white tin (Sn), (001)-oriented surface, t_film = 6.5 Å by DFT (PBE) → average nearest-neighbor distance 2.962 Å, vertical distance between the film's topmost and bottommost nuclei 3.850 Å, shortest interatomic distance d_min 2.962 Å